Simulation summary

DFT (r2SCAN) run on BaV2TeO8 [C2/m] finished: mean Bader charge on barium atoms = 1.71 e, mean Bader charge on vanadium atoms = 2.24 e, mean Bader charge on tellurium atoms = 2.58 e, mean Bader charge on oxygen atoms = -1.10 e
DFT (r2SCAN) run on barium copper chromium sulfide BaCu2CrS4 [I222, orthorhombic] finished: mean Bader charge on barium atoms = 1.53 e, mean Bader charge on copper atoms = 0.44 e, mean Bader charge on chromium atoms = 1.38 e, mean Bader charge on sulfur atoms = -0.95 e
DFT (r2SCAN) run on YHf3Al8 [R3m] finished: mean Bader charge on yttrium atoms = 1.36 e, mean Bader charge on hafnium atoms = 0.87 e, mean Bader charge on aluminum atoms = -0.50 e
DFT (r2SCAN) run on Fe-Sn compound Fe3Sn7 [Im-3m, cubic] finished: mean Bader charge on iron atoms = -0.08 e, mean Bader charge on tin atoms = 0.04 e
DFT (r2SCAN) run on strontium gold germanide SrAuGe3 [I4mm, tetragonal] finished: mean Bader charge on strontium atoms = 1.45 e, mean Bader charge on gold atoms = -0.96 e, mean Bader charge on germanium atoms = -0.16 e
DFT (r2SCAN) run on LaNiHf2N4 [Cmcm] finished: mean Bader charge on lanthanum atoms = 1.81 e, mean Bader charge on nickel atoms = 0.50 e, mean Bader charge on hafnium atoms = 2.33 e, mean Bader charge on nitrogen atoms = -1.74 e
DFT (r2SCAN) run on Mg-Rh-Bi compound Mg6Rh5Bi [Immm, orthorhombic] finished: mean Bader charge on magnesium atoms = 1.58 e, mean Bader charge on rhodium atoms = -1.74 e, mean Bader charge on bismuth atoms = -0.79 e
r²SCAN+U run on manganese vanadium oxide Mn2VO4 [P1, triclinic] finished: mean Bader charge on manganese atoms = 1.57 e, mean Bader charge on vanadium atoms = 2.11 e, mean Bader charge on oxygen atoms = -1.31 e